DFT results

Task: estimate the r²SCAN result for In2SiGeO7 (Cm) (on the lattice of Y2SiGeO7).
Answer: calculated smallest direct gap 2.354 eV

Task: estimate the PBEsol+D3(BJ) result for La4O3S3 (P2/m) (at 3 GPa).
Answer: calculated smallest direct gap 1.125 eV

Q: What does r2SCAN+D4 give for BaSrF2Cl2 (Imma) (+1% uniaxial strain along [010], other dimensions held)?
A: The calculated smallest direct gap is 6.239 eV.

Task: estimate the HSE result for Ga4P2AsSb (Amm2).
Answer: calculated smallest direct gap 0.899 eV